DFT results

Q: What does LAK on r²SCAN geometries give for an O atom (bonded to 1 In, 1 Ga and 2 Zn; 3.29 Å from the defect) at an O vacancy holding one H (charge +1; as H on metal; the missing O was bonded to 1 In and 3 Zn; nearest metals Zn at 1.8 Å, In at 2.1 Å, Zn at 2.4 Å, Zn at 2.4 Å and In at 3.6 Å) in amorphous In-Ga-Zn oxide (In:Ga:Zn = 5:1:6) (remark: such values missed their lab check; a learned potential made the glass)?
A: The quadrupole coupling C_Q of ¹⁷O is -3.07 MHz.

Q: What does PBEsol give for the band of the antisymmetric C-H stretch of CH3 bonded to Si (2 modes per cell) at the reacting site after the step O-H* + SiMe2(NMe2)2 → O-SiMe(NMe2)2* + CH4 on hydroxylated α-cristobalite SiO2(101) (single silanols, 4.9 OH/nm²) (in-plane cell area of 1.6 nm²) (remark: such values missed their lab check in r2SCAN+rVV10; the product may have lower forms)?
A: The harmonic wavenumber (intensity-weighted mean) is 3035 cm-1.

Q: What does vdW-DF2 give for TiBr4/Ir(111), clean surface (associative (non-dissociative) adsorption at 0.98 nm⁻²)?
A: The shortest bond from adsorbate Ti to surface Ir is 2.38 Å.

Task: estimate the PBE0-D3(BJ)//ωB97X-D3(BJ) result for the gas-phase dissociative ionization e⁻ + MoOCl(NEtMe) → MoOCl⁺ + NEtMe + 2 e⁻ (remark: not checked against measurements; a ground state's spin is unsure).
Answer: thermochemical threshold energy at 0 K 11.63 eV

Q: What does PBE0-D3(BJ)//ωB97X-D3(BJ) give for the gas-phase dissociative electron attachment e⁻ + InMe(hfac) → In(hfac)⁻ + CH3 (hfac: hexafluoroacetylacetonato) (remark: not checked against measurements)?
A: The thermochemical threshold energy at 0 K is -0.94 eV.

Task: estimate the optB88-vdW//r²SCAN+rVV10 result for HfCl4 adsorbed on a full inhibitor layer of 1-hexyne (bound by BuCCH → C6H9* + ½ H2; 6.3 per nm²), less one molecule per cell, on clean Ru(0001) (A = 1.57 nm² per cell) (remark: not checked against measurements).
Answer: molecular adsorption energy (negative if bound) -0.49 eV

Task: estimate the r2SCAN result for a complex of a vacancy on the N sublattice and a vacancy on the Si sublattice in beta-silicon nitride (3-fold Si-coordinated N site, mean distance 1.73 Å, total magnetic moment 0 μB for q = -1 and 1 μB for q = -2, metastable configuration for q = -1) (remark: a lower electronic state was found; one charge is never the lowest (negative U); this method missed its lab check).
Answer: transition level above valence band (-1/-2) 0.66 eV and transition level below conduction band (-1/-2) 4.33 eV

Q: What does LAK on r²SCAN geometries give for an O atom (bonded to 4 In; 2.75 Å from the defect) at an O vacancy (charge +2; the missing O was bonded to 4 In; nearest metals In at 2.3 Å, In at 2.3 Å, In at 2.5 Å, In at 3.0 Å and In at 3.2 Å) in amorphous In-Ga oxide (In:Ga = 3:1) (remark: such values missed their lab check; a learned potential made the glass; includes a lasting rearrangement of the glass)?
A: The quadrupole coupling C_Q of ¹⁷O is -1.93 MHz.